Relaxed structures from a DFT study of these cases:
- a layer of atomic O on the Si-terminated Mo3Si(110) surface; 10.3 O atoms/nm²
- subsurface interstitial O under the Si-terminated Mo3Si(110) surface
- inward diffusion of O at the Si-terminated Mo3Si(110) surface
- outward diffusion of O at the Si-terminated Mo3Si(110) surface
- the transition state for diffusion of O into the Si-terminated Mo3Si(110) surface

They can include metastable forms, forms that only their symmetry keeps from distorting, and reference structures, such as a clean host or a free molecule. Many lattices were held, and may come from another functional. Learned potentials proposed many of the starting structures, and made any amorphous part.

A slab (36 Mo, 7 O and 16 Si atoms), relaxed in rev-vdW-DF2 with the first 16 atoms held:
59
Lattice="8.4742 0 0 -2.8247 7.9895 0 0 0 23.9" pbc="T T F"
Si 0 0 5.5
Si 4.237 0 5.5
Si -1.412 3.995 5.5
Si 2.825 3.995 5.5
Mo 6.356 1.498 6.365
Mo 0.706 2.497 6.365
Mo 0.706 5.493 6.365
Mo 3.531 6.491 6.365
Mo 2.119 0 7.23
Mo 3.531 1.997 7.23
Mo 4.943 3.995 7.23
Mo -2.119 5.992 7.23
Mo 7.768 0.499 8.095
Mo -0.706 3.495 8.095
Mo 2.119 4.494 8.095
Mo 2.119 7.49 8.095
Si 1.408 1.996 8.926
Si 5.654 1.992 8.922
Si 0 5.987 8.928
Si 4.234 5.992 8.927
Mo 3.511 0.5 9.839
Mo 3.537 3.482 9.834
Mo 6.336 4.501 9.839
Mo -2.11 7.479 9.847
Mo 6.371 0.011 10.665
Mo -0.693 2.01 10.672
Mo 0.712 4.009 10.665
Mo 2.129 6.006 10.674
Mo 2.111 1.493 11.546
Mo 4.943 2.481 11.511
Mo 4.931 5.488 11.541
Mo -0.701 6.48 11.544
Si 2.826 4.013 12.434
Si 7.061 3.991 12.443
Si 1.427 7.974 12.432
Si -2.822 7.987 12.467
Mo 6.413 1.503 13.237
Mo 0.681 2.54 13.273
Mo 0.764 5.47 13.277
Mo 3.504 6.554 13.309
Mo 3.483 1.906 14.08
Mo 4.858 3.899 14.126
Mo 6.309 5.882 14.124
Mo -0.735 7.894 14.159
Mo 7.732 0.524 15.149
Mo -0.755 3.423 15.137
Mo 2.124 4.444 15.12
Mo 2.173 7.515 15.182
Si 5.505 1.942 15.661
Si 1.577 1.978 15.704
Si 4.376 5.996 15.697
Si 0.008 6.056 15.675
O 1.1 0.484 16.226
O 3.956 4.486 16.209
O -1.301 5.199 16.206
O 6.951 2.057 16.537
O 0.981 3.286 16.542
O 1.423 6.039 16.546
O 3.859 7.294 16.593

A slab (36 Mo, 7 O and 16 Si atoms), relaxed in rev-vdW-DF2 with the first 16 atoms held:
59
Lattice="8.4742 0 0 -2.8247 7.9895 0 0 0 23.9" pbc="T T F"
Si 0 0 5.5
Si 4.237 0 5.5
Si -1.412 3.995 5.5
Si 2.825 3.995 5.5
Mo 6.356 1.498 6.365
Mo 0.706 2.497 6.365
Mo 0.706 5.493 6.365
Mo 3.531 6.491 6.365
Mo 2.119 0 7.23
Mo 3.531 1.997 7.23
Mo 4.943 3.995 7.23
Mo -2.119 5.992 7.23
Mo 7.768 0.499 8.095
Mo -0.706 3.495 8.095
Mo 2.119 4.494 8.095
Mo 2.119 7.49 8.095
Si 1.41 1.995 8.934
Si 5.655 1.989 8.92
Si 0.007 5.987 8.939
Si 4.232 5.996 8.921
Mo 3.504 0.506 9.838
Mo 3.538 3.477 9.822
Mo 6.331 4.509 9.816
Mo -2.097 7.477 9.839
Mo 6.362 0 10.656
Mo -0.693 1.998 10.662
Mo 0.721 3.994 10.679
Mo 2.13 5.998 10.675
Mo 4.936 2.483 11.502
Mo 4.933 5.483 11.53
Mo 2.115 1.501 11.582
Mo -0.695 6.476 11.553
Si 0.009 -0.001 12.41
Si -1.379 3.967 12.385
Si 2.837 3.966 12.429
Si 1.42 7.977 12.445
Mo 6.394 1.489 13.2
Mo 0.797 5.46 13.297
Mo 3.489 6.535 13.303
Mo 0.661 2.537 13.383
Mo 4.97 3.911 14.066
Mo -2.082 5.896 14.05
Mo 3.517 1.92 14.176
Mo -0.715 7.969 14.167
Mo 7.801 0.379 14.937
Mo 2.33 4.437 15.05
Mo -0.867 3.491 15.151
Mo 2.226 7.498 15.224
Si 5.699 1.93 15.649
Si 0.127 6.021 15.66
Si 4.469 6.037 15.669
Si 1.144 2.09 15.994
O 1.116 0.437 16.104
O 2.707 2.588 16.082
O 4.181 4.504 16.128
O -1.301 5.332 16.15
O 1.502 5.963 16.588
O 3.933 7.309 16.587
O 0.105 2.975 16.895

A slab (36 Mo, 7 O and 16 Si atoms), relaxed in rev-vdW-DF2 with the first 16 atoms held:
59
Lattice="8.4742 0 0 -2.8247 7.9895 0 0 0 23.9" pbc="T T F"
Si 0 0 5.5
Si 4.237 0 5.5
Si -1.412 3.995 5.5
Si 2.825 3.995 5.5
Mo 6.356 1.498 6.365
Mo 0.706 2.497 6.365
Mo 0.706 5.493 6.365
Mo 3.531 6.491 6.365
Mo 2.119 0 7.23
Mo 3.531 1.997 7.23
Mo 4.943 3.995 7.23
Mo -2.119 5.992 7.23
Mo 7.768 0.499 8.095
Mo -0.706 3.495 8.095
Mo 2.119 4.494 8.095
Mo 2.119 7.49 8.095
Si 1.406 1.997 8.93
Si 5.652 1.992 8.926
Si 0.003 5.985 8.93
Si 4.232 5.993 8.925
Mo 3.512 0.501 9.836
Mo 3.539 3.474 9.836
Mo 6.331 4.499 9.831
Mo -2.101 7.474 9.834
Mo 6.363 0.012 10.663
Mo -0.696 2.01 10.666
Mo 0.714 4.007 10.668
Mo 2.129 6.005 10.671
Mo 2.111 1.494 11.545
Mo 4.931 2.481 11.541
Mo 4.928 5.485 11.534
Mo -0.706 6.479 11.544
Si 4.241 0.001 12.445
Si -1.408 3.991 12.42
Si 2.807 3.98 12.444
Si 5.643 7.989 12.429
Mo 6.42 1.496 13.246
Mo 0.682 2.539 13.278
Mo 0.771 5.487 13.292
Mo 3.501 6.534 13.272
Mo 4.855 3.924 14.081
Mo 6.304 5.892 14.102
Mo -0.749 7.904 14.122
Mo 3.53 1.878 14.212
Mo 7.779 0.419 15.057
Mo -0.757 3.52 15.108
Mo 2.107 4.475 15.164
Mo 2.172 7.493 15.165
Si 1.439 2.001 15.673
Si 5.83 2.107 15.693
Si 4.353 5.979 15.695
Si 0.001 6.119 15.682
O 1.078 0.481 16.221
O 4.451 1.3 16.197
O 3.977 4.464 16.22
O -1.312 5.258 16.193
O 0.923 3.306 16.569
O 1.404 6.049 16.572
O 3.867 7.309 16.575

A slab (36 Mo, 7 O and 16 Si atoms), relaxed in rev-vdW-DF2 with the first 16 atoms held:
59
Lattice="8.4742 0 0 -2.8247 7.9895 0 0 0 23.9" pbc="T T F"
Si 0 0 5.5
Si 4.237 0 5.5
Si -1.412 3.995 5.5
Si 2.825 3.995 5.5
Mo 6.356 1.498 6.365
Mo 0.706 2.497 6.365
Mo 0.706 5.493 6.365
Mo 3.531 6.491 6.365
Mo 2.119 0 7.23
Mo 3.531 1.997 7.23
Mo 4.943 3.995 7.23
Mo -2.119 5.992 7.23
Mo 7.768 0.499 8.095
Mo -0.706 3.495 8.095
Mo 2.119 4.494 8.095
Mo 2.119 7.49 8.095
Si 1.409 1.996 8.927
Si 5.657 1.992 8.919
Si 0.008 5.985 8.943
Si 4.235 5.998 8.927
Mo 3.51 0.501 9.833
Mo 3.541 3.48 9.82
Mo 6.333 4.517 9.826
Mo -2.091 7.474 9.833
Mo 6.365 0.002 10.66
Mo -0.693 2.002 10.658
Mo 0.713 3.992 10.692
Mo 2.127 5.993 10.684
Mo 2.1 1.507 11.548
Mo 4.96 2.492 11.502
Mo 4.917 5.503 11.542
Mo -0.674 6.46 11.577
Si -1.374 4.001 12.414
Si 2.793 4.017 12.419
Si 1.427 7.936 12.409
Si 5.642 7.981 12.39
Mo 6.431 1.461 13.2
Mo 0.653 2.518 13.341
Mo 0.8 5.426 13.397
Mo 3.447 6.53 13.353
Mo 3.597 1.939 13.96
Mo 4.975 3.953 14.015
Mo 2.114 0.014 14.067
Mo 6.304 5.996 14.056
Mo 7.801 0.408 15.005
Mo -0.916 3.596 15.075
Mo 2.54 4.11 15.125
Mo 2.108 7.715 15.223
O 0.677 4.892 15.49
Si 5.688 2.047 15.626
Si 4.27 6.057 15.692
Si 1.32 1.953 15.772
Si -0.132 6.37 15.908
O 1.252 0.323 16.124
O -1.537 5.452 16.111
O 4.233 4.508 16.256
O 3.892 7.377 16.622
O 2.004 3.008 16.79
O 1.021 7.059 16.825

A slab (36 Mo, 7 O and 16 Si atoms), relaxed in rev-vdW-DF2 with the first 16 atoms held:
59
Lattice="8.4742 0 0 -2.8247 7.9895 0 0 0 23.9" pbc="T T F"
Si 0 0 5.5
Si 4.237 0 5.5
Si -1.412 3.995 5.5
Si 2.825 3.995 5.5
Mo 6.356 1.498 6.365
Mo 0.706 2.497 6.365
Mo 0.706 5.493 6.365
Mo 3.531 6.491 6.365
Mo 2.119 0 7.23
Mo 3.531 1.997 7.23
Mo 4.943 3.995 7.23
Mo -2.119 5.992 7.23
Mo 7.768 0.499 8.095
Mo -0.706 3.495 8.095
Mo 2.119 4.494 8.095
Mo 2.119 7.49 8.095
Si 1.395 2.009 8.927
Si 5.662 1.996 8.926
Si 0 5.978 8.932
Si 4.241 5.991 8.939
Mo 3.479 0.523 9.77
Mo 3.552 3.482 9.841
Mo 6.335 4.509 9.843
Mo -2.11 7.477 9.834
Mo 6.363 0.016 10.666
Mo -0.689 2.007 10.692
Mo 0.725 3.99 10.664
Mo 2.145 5.976 10.681
Mo 4.979 2.506 11.52
Mo 2.115 1.488 11.567
Mo 4.909 5.511 11.599
Mo -0.733 6.441 11.553
Si 1.26 7.885 12.149
Si -1.408 3.992 12.444
Si 5.645 7.986 12.442
Si 2.862 4 12.457
Mo 6.502 1.57 13.319
Mo 0.728 2.55 13.313
Mo 0.777 5.376 13.265
Mo 3.497 6.572 13.391
O 4.923 0.221 13.653
Mo 3.557 1.917 14.15
Mo 6.364 5.904 14.141
Mo 4.898 3.912 14.162
Mo -0.756 7.942 14.168
Mo 7.903 0.462 15.11
Mo -0.712 3.494 15.138
Mo 2.197 4.455 15.147
Si 0.165 6.108 15.63
Mo 2.277 7.705 15.585
Si 1.594 2.01 15.737
Si 4.407 6.004 15.723
Si 5.792 2.088 15.853
O 4.044 4.482 16.25
O -1.186 5.29 16.158
O 1.188 0.486 16.265
O 0.996 3.302 16.599
O 1.512 6.079 16.64
O 4.052 7.311 16.704

A slab (36 Mo, 7 O and 16 Si atoms), relaxed in rev-vdW-DF2 with the first 16 atoms held:
59
Lattice="8.4742 0 0 -2.8247 7.9895 0 0 0 23.9" pbc="T T F"
Si 0 0 5.5
Si 4.237 0 5.5
Si -1.412 3.995 5.5
Si 2.825 3.995 5.5
Mo 6.356 1.498 6.365
Mo 0.706 2.497 6.365
Mo 0.706 5.493 6.365
Mo 3.531 6.491 6.365
Mo 2.119 0 7.23
Mo 3.531 1.997 7.23
Mo 4.943 3.995 7.23
Mo -2.119 5.992 7.23
Mo 7.768 0.499 8.095
Mo -0.706 3.495 8.095
Mo 2.119 4.494 8.095
Mo 2.119 7.49 8.095
Si 1.416 1.989 8.934
Si 5.661 1.983 8.926
Si -0.002 5.994 8.931
Si 4.232 5.994 8.921
Mo 3.554 3.466 9.807
Mo 6.328 4.507 9.83
Mo -2.094 7.475 9.843
Mo 3.513 0.501 9.854
Mo -0.684 1.99 10.663
Mo 0.707 4.005 10.653
Mo 2.114 6.017 10.671
Mo 3.558 7.98 10.665
Mo 4.966 2.474 11.514
Mo 4.916 5.503 11.527
Mo 2.113 1.519 11.58
Mo -0.689 6.482 11.587
Si 2.791 4.015 12.282
Si -1.327 4.011 12.365
Si -2.806 7.964 12.447
Si 1.419 7.983 12.457
Mo 6.462 1.442 13.23
Mo 0.62 2.515 13.344
Mo 3.482 6.577 13.335
Mo 0.768 5.45 13.367
Mo 5.142 3.797 13.915
O 3.146 3.856 14.056
Mo 3.564 1.816 14.191
Mo 6.253 5.869 14.177
Mo -0.735 7.905 14.169
Mo 7.728 0.415 15.13
Mo -0.819 3.465 15.162
Mo 2.194 7.523 15.23
Mo 1.895 4.441 15.514
Si 5.643 1.984 15.683
Si -0.061 6.114 15.715
Si 1.381 1.964 15.766
Si 4.309 5.856 15.811
O 1.095 0.405 16.243
O -1.389 5.253 16.217
O 3.669 4.552 16.548
O 3.894 7.276 16.606
O 0.703 3.18 16.744
O 1.286 6.105 16.699

A slab (36 Mo, 7 O and 16 Si atoms), relaxed in rev-vdW-DF2 with the first 16 atoms held:
59
Lattice="8.4742 0 0 -2.8247 7.9895 0 0 0 23.9" pbc="T T F"
Si 0 0 5.5
Si 4.237 0 5.5
Si -1.412 3.995 5.5
Si 2.825 3.995 5.5
Mo 6.356 1.498 6.365
Mo 0.706 2.497 6.365
Mo 0.706 5.493 6.365
Mo 3.531 6.491 6.365
Mo 2.119 0 7.23
Mo 3.531 1.997 7.23
Mo 4.943 3.995 7.23
Mo -2.119 5.992 7.23
Mo 7.768 0.499 8.095
Mo -0.706 3.495 8.095
Mo 2.119 4.494 8.095
Mo 2.119 7.49 8.095
Si 1.405 2.001 8.921
Si 5.651 2.004 8.923
Si 0.013 5.977 8.942
Si 4.236 5.991 8.931
Mo 3.514 0.51 9.833
Mo 3.544 3.487 9.836
Mo 6.338 4.499 9.845
Mo -2.074 7.461 9.802
Mo 6.331 0.02 10.645
Mo -0.693 2.003 10.667
Mo 0.721 3.994 10.695
Mo 2.127 5.989 10.684
Mo 2.139 1.53 11.522
Mo 4.952 2.496 11.536
Mo 4.909 5.479 11.563
Mo -0.693 6.48 11.573
Si 5.571 7.884 12.179
Si -1.393 4.005 12.43
Si 1.449 7.973 12.417
Si 2.823 3.997 12.467
Mo 6.372 1.523 13.288
Mo 0.679 2.565 13.311
Mo 0.813 5.489 13.325
Mo 3.482 6.573 13.38
O 0.374 0.433 13.76
Mo 3.519 1.88 14.118
Mo 4.884 3.946 14.119
Mo 6.387 5.815 14.169
Mo -0.533 7.811 14.205
Mo -0.761 3.466 15.14
Mo 2.137 4.461 15.168
Mo 2.249 7.559 15.304
Mo 7.565 0.587 15.35
Si 5.564 2.064 15.715
Si 4.415 5.994 15.749
Si 1.661 1.979 15.792
Si 0.082 6.055 15.765
O 1.089 0.483 16.188
O 3.993 4.479 16.24
O -1.251 5.205 16.255
O 0.942 3.254 16.585
O 1.49 6.014 16.636
O 3.902 7.261 16.733

A slab (36 Mo, 7 O and 16 Si atoms), relaxed in rev-vdW-DF2 with the first 16 atoms held:
59
Lattice="8.4742 0 0 -2.8247 7.9895 0 0 0 23.9" pbc="T T F"
Si 0 0 5.5
Si 4.237 0 5.5
Si -1.412 3.995 5.5
Si 2.825 3.995 5.5
Mo 6.356 1.498 6.365
Mo 0.706 2.497 6.365
Mo 0.706 5.493 6.365
Mo 3.531 6.491 6.365
Mo 2.119 0 7.23
Mo 3.531 1.997 7.23
Mo 4.943 3.995 7.23
Mo -2.119 5.992 7.23
Mo 7.768 0.499 8.095
Mo -0.706 3.495 8.095
Mo 2.119 4.494 8.095
Mo 2.119 7.49 8.095
Si 1.403 1.999 8.927
Si 5.658 1.991 8.924
Si 0.008 5.985 8.947
Si 4.232 5.996 8.925
Mo 3.501 0.506 9.834
Mo 3.545 3.478 9.817
Mo 6.34 4.511 9.829
Mo -2.097 7.475 9.83
Mo -0.694 1.997 10.674
Mo 0.713 3.995 10.683
Mo 2.131 5.994 10.685
Mo 3.543 7.987 10.662
Mo 2.088 1.512 11.542
Mo 4.958 2.485 11.513
Mo 4.935 5.513 11.544
Mo -0.681 6.473 11.576
Si -1.376 4.012 12.387
Si 2.82 3.993 12.387
Si 1.448 7.939 12.409
Si 5.628 7.985 12.427
Mo 6.429 1.45 13.222
Mo 0.832 5.445 13.328
Mo 0.646 2.586 13.357
Mo 3.444 6.479 13.364
Mo 4.955 3.949 13.935
Mo 3.563 1.906 14.02
Mo -0.729 7.969 14.004
Mo 6.317 5.986 14.202
O 0.849 4.112 14.914
Mo 7.781 0.503 15.042
Mo -1.083 3.52 15.057
Mo 2.105 7.591 15.184
Mo 2.691 3.9 15.467
Si 5.535 2.02 15.643
Si 4.332 5.961 15.8
O -1.248 5.319 16.15
Si -0.334 6.73 16.241
Si 1.453 1.165 16.256
O 3.91 7.405 16.544
O 1.25 6.501 16.623
O 1.995 2.615 16.809
O 3.873 4.697 16.785
O -0.973 7.876 17.289

A slab (36 Mo, 7 O and 16 Si atoms), relaxed in rev-vdW-DF2 with the first 16 atoms held:
59
Lattice="8.4742 0 0 -2.8247 7.9895 0 0 0 23.9" pbc="T T F"
Si 0 0 5.5
Si 4.237 0 5.5
Si -1.412 3.995 5.5
Si 2.825 3.995 5.5
Mo 6.356 1.498 6.365
Mo 0.706 2.497 6.365
Mo 0.706 5.493 6.365
Mo 3.531 6.491 6.365
Mo 2.119 0 7.23
Mo 3.531 1.997 7.23
Mo 4.943 3.995 7.23
Mo -2.119 5.992 7.23
Mo 7.768 0.499 8.095
Mo -0.706 3.495 8.095
Mo 2.119 4.494 8.095
Mo 2.119 7.49 8.095
Si 1.411 2.003 8.931
Si 5.64 1.995 8.919
Si 0.016 5.973 8.908
Si 4.242 5.991 8.93
Mo 3.523 0.494 9.836
Mo 3.542 3.485 9.842
Mo -2.079 7.474 9.809
Mo 6.319 4.505 9.859
Mo 7.746 2.049 10.623
Mo 6.364 0.001 10.672
Mo 0.72 4.015 10.672
Mo 2.176 5.975 10.696
Mo 2.102 1.502 11.536
Mo 4.935 2.478 11.536
Mo -0.596 6.451 11.453
Mo 4.92 5.457 11.608
Si 8.312 0.277 12.369
Si 1.426 7.953 12.428
Si 7.051 3.931 12.484
Si 2.811 3.977 12.468
O -2.128 6.838 12.783
Mo 6.336 1.464 13.314
Mo 0.642 2.512 13.327
Mo 0.759 5.411 13.333
Mo 3.436 6.485 13.421
Mo 3.462 1.808 14.121
Mo 4.795 3.822 14.221
Mo -0.744 7.809 14.207
Mo 6.249 5.68 14.432
Mo 7.69 0.396 15.176
Mo -0.814 3.372 15.21
Mo 2.057 4.35 15.2
Mo 2.133 7.498 15.283
Si 1.493 1.897 15.731
Si 0.003 6.007 15.74
Si 5.597 1.918 15.755
Si 4.284 5.896 15.865
O 1.026 0.401 16.269
O 3.843 4.381 16.344
O -1.27 5.108 16.334
O 0.87 3.166 16.624
O 1.404 5.975 16.623
O 3.795 7.254 16.694

A slab (36 Mo, 7 O and 16 Si atoms), relaxed in rev-vdW-DF2 with the first 16 atoms held:
59
Lattice="8.4742 0 0 -2.8247 7.9895 0 0 0 23.9" pbc="T T F"
Si 0 0 5.5
Si 4.237 0 5.5
Si -1.412 3.995 5.5
Si 2.825 3.995 5.5
Mo 6.356 1.498 6.365
Mo 0.706 2.497 6.365
Mo 0.706 5.493 6.365
Mo 3.531 6.491 6.365
Mo 2.119 0 7.23
Mo 3.531 1.997 7.23
Mo 4.943 3.995 7.23
Mo -2.119 5.992 7.23
Mo 7.768 0.499 8.095
Mo -0.706 3.495 8.095
Mo 2.119 4.494 8.095
Mo 2.119 7.49 8.095
Si 1.409 2.004 8.938
Si 5.639 2.015 8.907
Si 4.24 5.987 8.922
Si 0.012 5.989 8.955
Mo 6.351 4.486 9.838
Mo -2.067 7.477 9.81
Mo 3.515 0.505 9.85
Mo 3.54 3.479 9.853
Mo 6.305 0.081 10.572
Mo -0.704 2.032 10.669
Mo 0.71 4.012 10.704
Mo 2.112 5.997 10.689
Mo 4.946 2.468 11.546
Mo 4.926 5.38 11.527
Mo 2.135 1.53 11.569
Mo -0.712 6.486 11.601
O 4.603 7.316 12.08
Si -1.409 3.998 12.47
Si 2.838 4.032 12.482
Si 1.415 7.969 12.473
Si 0.301 0.15 12.721
Mo 6.396 1.536 13.308
Mo 0.695 2.589 13.352
Mo 0.788 5.471 13.384
Mo 3.403 6.514 13.506
Mo 3.536 1.898 14.138
Mo 4.888 3.912 14.169
Mo 6.365 5.839 14.208
Mo -0.615 7.893 14.335
Mo 7.763 0.476 15.158
Mo -0.772 3.452 15.194
Mo 2.154 4.406 15.224
Mo 2.216 7.565 15.353
Si 5.668 2.004 15.732
Si 1.525 2.001 15.757
Si 0.069 6.046 15.811
Si 4.41 5.967 15.811
O 1.107 0.48 16.274
O 4.009 4.444 16.295
O -1.249 5.18 16.314
O 0.903 3.26 16.654
O 1.5 6.005 16.662
O 3.947 7.283 16.712

A slab (36 Mo, 7 O and 16 Si atoms), relaxed in rev-vdW-DF2 with the first 16 atoms held:
59
Lattice="8.4742 0 0 -2.8247 7.9895 0 0 0 23.9" pbc="T T F"
Si 0 0 5.5
Si 4.237 0 5.5
Si -1.412 3.995 5.5
Si 2.825 3.995 5.5
Mo 6.356 1.498 6.365
Mo 0.706 2.497 6.365
Mo 0.706 5.493 6.365
Mo 3.531 6.491 6.365
Mo 2.119 0 7.23
Mo 3.531 1.997 7.23
Mo 4.943 3.995 7.23
Mo -2.119 5.992 7.23
Mo 7.768 0.499 8.095
Mo -0.706 3.495 8.095
Mo 2.119 4.494 8.095
Mo 2.119 7.49 8.095
Si 1.408 2.001 8.928
Si 5.652 2.003 8.929
Si -0.006 6 8.93
Si 4.254 5.998 8.931
Mo 3.517 0.535 9.837
Mo 3.538 3.5 9.846
Mo 6.331 4.514 9.864
Mo -2.096 7.481 9.866
Mo 2.161 5.971 10.543
Mo 6.423 0.029 10.637
Mo -0.681 2.022 10.693
Mo 0.722 4.02 10.68
Mo 5.003 2.536 11.532
Mo 2.064 1.525 11.563
Mo 4.921 5.52 11.6
Mo -0.735 6.471 11.579
O 1.905 6.804 12.412
Si 0.004 0.019 12.518
Si 4.116 0.374 12.453
Si -1.392 4.021 12.471
Si 2.869 3.964 12.482
Mo 6.443 1.545 13.323
Mo 0.681 2.563 13.375
Mo 0.777 5.372 13.385
Mo 3.577 6.574 13.538
Mo 3.556 1.966 14.23
Mo 4.915 3.951 14.212
Mo -2.075 5.891 14.204
Mo -0.7 7.948 14.191
Mo 7.839 0.454 15.155
Mo -0.728 3.489 15.226
Mo 2.16 4.425 15.234
Mo 2.319 7.622 15.419
Si 0.122 6.137 15.729
Si 1.575 1.983 15.818
Si 5.743 2.039 15.768
Si 4.447 6 15.868
O 1.111 0.481 16.333
O 4.027 4.479 16.323
O -1.208 5.285 16.252
O 0.929 3.276 16.664
O 1.503 6.069 16.658
O 4.02 7.321 16.773

A slab (36 Mo, 7 O and 16 Si atoms), relaxed in rev-vdW-DF2 with the first 16 atoms held:
59
Lattice="8.4742 0 0 -2.8247 7.9895 0 0 0 23.9" pbc="T T F"
Si 0 0 5.5
Si 4.237 0 5.5
Si -1.412 3.995 5.5
Si 2.825 3.995 5.5
Mo 6.356 1.498 6.365
Mo 0.706 2.497 6.365
Mo 0.706 5.493 6.365
Mo 3.531 6.491 6.365
Mo 2.119 0 7.23
Mo 3.531 1.997 7.23
Mo 4.943 3.995 7.23
Mo -2.119 5.992 7.23
Mo 7.768 0.499 8.095
Mo -0.706 3.495 8.095
Mo 2.119 4.494 8.095
Mo 2.119 7.49 8.095
Si 1.41 1.995 8.933
Si 5.653 1.993 8.918
Si 0.004 5.988 8.941
Si 4.235 5.997 8.919
Mo 3.506 0.507 9.836
Mo 3.538 3.481 9.828
Mo 6.331 4.511 9.82
Mo -2.097 7.477 9.84
Mo 6.361 0.004 10.653
Mo -0.696 1.999 10.657
Mo 0.715 3.994 10.678
Mo 2.131 5.993 10.668
Mo 4.941 2.49 11.508
Mo 4.922 5.49 11.53
Mo 2.117 1.503 11.572
Mo -0.695 6.473 11.563
Si -1.398 3.982 12.396
Si 2.816 3.991 12.443
Si 1.424 7.959 12.415
Si 5.646 7.984 12.413
Mo 6.412 1.49 13.204
Mo 0.798 5.449 13.326
Mo 3.468 6.525 13.308
Mo 0.666 2.55 13.358
Mo 3.578 1.892 14.112
Mo 4.913 3.934 14.088
Mo 6.35 5.912 14.062
Mo -0.715 7.965 14.139
Mo 7.821 0.386 14.967
Mo -0.88 3.554 15.095
Mo 2.206 7.572 15.208
Mo 2.149 4.404 15.315
Si 5.747 1.973 15.65
Si 0.069 6.112 15.65
Si 4.387 6.05 15.664
Si 1.232 2.049 15.817
O 2.832 2.494 15.973
O 1.125 0.444 16.16
O 4.087 4.544 16.208
O -1.313 5.343 16.151
O 0.613 3.377 16.636
O 1.467 6.063 16.574
O 3.895 7.353 16.581

A slab (36 Mo, 7 O and 16 Si atoms), relaxed in rev-vdW-DF2 with the first 16 atoms held:
59
Lattice="8.4742 0 0 -2.8247 7.9895 0 0 0 23.9" pbc="T T F"
Si 0 0 5.5
Si 4.237 0 5.5
Si -1.412 3.995 5.5
Si 2.825 3.995 5.5
Mo 6.356 1.498 6.365
Mo 0.706 2.497 6.365
Mo 0.706 5.493 6.365
Mo 3.531 6.491 6.365
Mo 2.119 0 7.23
Mo 3.531 1.997 7.23
Mo 4.943 3.995 7.23
Mo -2.119 5.992 7.23
Mo 7.768 0.499 8.095
Mo -0.706 3.495 8.095
Mo 2.119 4.494 8.095
Mo 2.119 7.49 8.095
Si 1.405 1.995 8.923
Si 5.659 1.994 8.914
Si 0 5.991 8.941
Si 4.232 5.997 8.933
Mo 3.518 0.499 9.833
Mo 3.538 3.479 9.821
Mo 6.332 4.513 9.839
Mo -2.092 7.475 9.848
Mo 6.357 0.003 10.671
Mo -0.701 2 10.663
Mo 0.694 4.003 10.661
Mo 2.118 6.003 10.708
Mo 2.114 1.487 11.534
Mo 4.952 2.476 11.493
Mo 4.901 5.521 11.528
Mo -0.666 6.462 11.581
Si -1.397 4.041 12.411
Si 2.774 4.001 12.378
Si 5.625 7.968 12.41
Si 1.446 7.956 12.468
Mo 6.424 1.497 13.22
Mo 0.654 2.549 13.242
Mo 0.824 5.455 13.438
Mo 3.524 6.548 13.445
Mo 4.908 3.88 13.912
Mo -0.821 7.959 14.025
Mo 3.501 1.946 14.077
Mo 6.355 5.916 14.117
Mo 7.718 0.458 15.096
Mo -0.784 3.477 15.06
O 4.394 5.512 15.1
Mo 2.482 4.427 15.209
Mo 2.051 7.766 15.182
Si 5.627 2.149 15.635
Si 1.501 2.004 15.658
Si 0.064 6.156 15.724
O -1.307 5.296 16.104
O 1.03 0.516 16.217
O 0.883 3.347 16.431
O 3.749 7.482 16.526
O 0.96 7.026 16.758
O 2.854 4.957 17.001
Si 4.226 5.951 17.173

A slab (36 Mo, 7 O and 16 Si atoms), relaxed in rev-vdW-DF2 with the first 16 atoms held:
59
Lattice="8.4742 0 0 -2.8247 7.9895 0 0 0 23.9" pbc="T T F"
Si 0 0 5.5
Si 4.237 0 5.5
Si -1.412 3.995 5.5
Si 2.825 3.995 5.5
Mo 6.356 1.498 6.365
Mo 0.706 2.497 6.365
Mo 0.706 5.493 6.365
Mo 3.531 6.491 6.365
Mo 2.119 0 7.23
Mo 3.531 1.997 7.23
Mo 4.943 3.995 7.23
Mo -2.119 5.992 7.23
Mo 7.768 0.499 8.095
Mo -0.706 3.495 8.095
Mo 2.119 4.494 8.095
Mo 2.119 7.49 8.095
Si 1.406 2.005 8.935
Si 5.65 1.993 8.928
Si 0.007 5.987 8.923
Si 4.229 5.997 8.922
Mo 3.515 0.511 9.828
Mo 3.544 3.474 9.841
Mo 6.331 4.504 9.824
Mo -2.095 7.479 9.828
Mo 6.355 0.011 10.676
Mo -0.707 2.015 10.67
Mo 0.709 4.015 10.682
Mo 2.115 6.002 10.671
Mo 2.105 1.513 11.547
Mo 4.97 2.475 11.55
Mo 4.899 5.492 11.52
Mo -0.684 6.48 11.533
Si -0.001 0.032 12.35
Si 4.267 0.001 12.426
Si -1.406 3.984 12.4
Si 2.778 3.984 12.439
Mo 0.641 2.58 13.323
Mo 0.742 5.467 13.338
Mo 3.434 6.512 13.289
Mo 6.487 1.472 13.355
Mo 6.263 5.995 13.908
Mo 4.891 3.949 14.049
Mo 3.509 1.9 14.063
Mo -0.658 7.86 14.173
O -0.472 2.086 14.935
Mo 7.959 0.104 15.019
Mo 2.137 4.451 15.167
Mo 2.228 7.544 15.198
Mo -1.216 3.848 15.264
Si 4.353 5.885 15.721
Si 5.368 2.052 15.761
Si -0.005 6.069 15.8
Si 1.989 1.913 15.956
O 1.206 0.472 16.2
O 3.994 4.409 16.291
O 1.485 6.092 16.564
O 3.946 7.276 16.575
O 1.427 3.229 16.705
O -1.066 5.122 16.701
